Simulation summary

With r2SCAN+rVV10, we obtain for Pnma BiCuS2(001) on P-4m2 AlGaAs2(001) [zincblende (100)] a work of separation of 0.488 J/m², a shortest distance across of 2.35 Å and an interface dipole of -0.145 eV.